The reaction [C6H6N]* + Hf(NMe2)4 → NMe2* + [C6H6N]Hf(NMe2)3 (Hf(NMe2)4 = tetrakis(dimethylamido)hafnium) at a full inhibitor layer of aniline (bound by aniline → C6H6N* + ½ H2; 4.3 per nm²), less one molecule per cell, on clean NiAl(110) surface (0.92 nm² surface unit cell) was studied in r2SCAN+rVV10 (remark: not checked against measurements; from a constrained structure, not a true saddle), where its transition-state energy relative to the separated reactants equals 1.28 eV.
the oxidation of the Si–Si bond in the silicon cluster model SiHF2-SiH3 by HO2⁻ in aqueous solution (explicit solvation by 3 extra waters, 1 molar etchant, oxidation in more than one elementary step) was studied in DLPNO-CCSD(T)/CBS//B3LYP-D4 plus ωB97M-V/SMD solvation (remark: this method missed its lab check; the change with temperature is unreliable; another path, with a much lower barrier, may be taken instead), where its lg(k/s⁻¹) per bond from Eyring theory at 80 °C and c(etchant) = 1 mol/L equals 7.6.
Within r2SCAN + defect scattering theory, Si_Rh in RhAl [Pm-3m] (remark: not checked against measurements) is found to have a dilute-limit defect resistivity per at.% of 41.0 μΩ cm per at.%.
Within HSE06, Hg_Si in beta-Si3N4 (overall spin moment 1 μB when the defect charge is -3, 0 μB when it is -4) (remark: it has rearranged away from the named sites; one charge is never the lowest (negative U); an unsure charge correction; such energies were too low in their lab check) is found to have an E_abs for electron photoemission to the conduction band from q = -4 (vertical) of 1.89 eV and a vertical transition energy for radiative hole capture, initial charge state -4 of 3.88 eV.
Within harmonic transition-state theory on optB88-vdW//rev-vdW-DF2, the bond scission of adsorbed N2O that gives N2* and O* on nickel (111) (remark: the same calculation in rev-vdW-DF2 missed its lab check on barriers) is found to have a log10 of the forward rate constant in s⁻¹ at 200 °C of 11.9, a log10 of the forward rate constant in s⁻¹ at 300 °C of 12.0, a log10 of the forward rate constant in s⁻¹ at 400 °C of 12.1, a lg(k_rev/s⁻¹) at 300 °C, site-normalised, unit coverages of -13.2 and a log₁₀ of the surface reaction probability per collision from the gas phase at 300 °C of -0.1.
Within r2SCAN, a Ga atom (neighbours O at 1.82, 1.83 and 1.83 Å; nearest metal Ga at 2.61 Å; 4.83 Å from the defect) with the most spin in its sphere at an O vacancy holding one H (charge 0; as H on metal; the missing O was bonded to 3 Ga; nearest metals Ga at 1.7 Å, Ga at 1.8 Å, Ga at 2.4 Å, Ga at 3.0 Å and Ga at 3.2 Å) in Ga2O3 in the amorphous phase (remark: not checked against measurements; a learned potential made the glass; this method's Ga and In couplings were 30 to 70% too small in two measured radicals; the isotropic part lacks core polarization; this form is never the stable one in HSE06) is found to have a ⁶⁹Ga Fermi-contact hyperfine constant of 1107 MHz, a smallest-magnitude ⁶⁹Ga A-tensor principal value of 1044 MHz, an intermediate-magnitude principal value of the ⁶⁹Ga hyperfine tensor of 1044 MHz and a principal ⁶⁹Ga HFCC (largest in magnitude) of 1234 MHz.
A Ga atom (neighbours O at 1.94, 1.99, 1.99, 2.11 and 2.13 Å; H at 1.71 Å; nearest metal Ga at 2.87 Å; 1.71 Å from the defect) at an O vacancy holding two H (charge 0; as two H on metals; the missing O was bonded to 2 In and 1 Ga; nearest metals In at 1.8 Å, Ga at 2.1 Å, In at 2.4 Å, Ga at 3.1 Å and Zn at 3.4 Å) in amorphous In-Ga-Zn-O (In:Ga:Zn = 3:1:2) was studied in LAK ΔSCF on r2SCAN geometries (remark: not checked against measurements; a learned potential made the glass; includes a lasting rearrangement of the glass), where its Ga 2p core-level binding energy shift relative to the Ga average in the defect-free film equals -0.18 eV.
the gas-phase dissociative electron attachment e⁻ + SiH2MeCl → SiH2Cl⁻ + CH3 was studied in PBE0-D3(BJ)//ωB97X-D3(BJ) (remark: not checked against measurements), where its thermodynamic energy threshold E_thr at 0 K equals 1.99 eV.
A Ga atom (bonded to 5 O at 1.89 to 2.05 Å) in indium gallium oxide (amorphous, 1 In per 5 Ga) (quenched structure 1, no defects) was studied in HSE06 on r2SCAN geometries (remark: such values missed their lab check; a learned potential made the glass), where its ⁷¹Ga QCC (C_Q) equals 15.9 MHz.
Within transition-state theory on PBEsol, a single Ir adatom at an A step (with a square microfacet), with Ni in every second site of its edge, of Ir(111) (remark: the same calculation in r2SCAN+rVV10 missed its lab check on barriers; the adatom is metastable, as it's lower once it enters or rearranges the surface; the added element's arrangement is assumed; the prefactor is assumed, and may be tenfold off) is found to have an exchange-mediated step-descent rate per path, 25 °C of 1.3e+09 s⁻¹, an exchange-mediated step-descent rate per path, 100 °C of 6.1e+09 s⁻¹, an exchange-mediated step-descent rate per path, 250 °C of 3.6e+10 s⁻¹ and an exchange-mediated step-descent rate per path, 400 °C of 9.8e+10 s⁻¹.
Within r2SCAN, interstitial H (charge -1; with two electrons trapped on metals) in amorphous In-Ga-Zn oxide (In:Ga:Zn = 1:3:2) (remark: not checked against measurements; a learned potential made the glass; without the cell's charged background, about 0.2 eV higher per unit of positive charge; with the core hole its sign may differ; some sites may ionize in a larger cell; some sites include a lasting rearrangement of the glass; most sites are probably less stable than at charge +1) is found to have an initial-state ΔEB(O 1s) (mean for non-hydroxyl O within 4 Å of the defect, referenced to the same atoms in the defect-free cell, averaged over 21 sites) of -0.06 eV, a lowest of 21 per-site averages of the initial-state O 1s XPS binding energy shift for non-hydroxyl oxygen within 4 Å of the defect, with respect to the same atoms in its absence of -0.24 eV and a ΔBE(O 1s) (initial state, with defect minus without for the same atoms, mean over non-OH O at r ≤ 4 Å from the defect, max over 21 sites) of 0.16 eV.
Slip by 1/2[110] on the (001) plane in Ni3Ga [Pm-3m] (glide plane in the 1.77 Å interlayer gap) was studied in r2SCAN (remark: not checked against measurements), where its unstable SFE with out-of-plane relaxation only equals 1118 mJ/m², its fraction of the full slip at which the generalized stacking fault energy peaks, relaxed only along the normal equals 0.5, its theoretical shear strength from the maximum slope of the γ-surface slip path, with relaxation only perpendicular to the slip plane equals 14.52 GPa and its generalized stacking fault energy (GSFE) at the end of the slip path, relaxed only normal to the fault plane equals -15.6 mJ/m².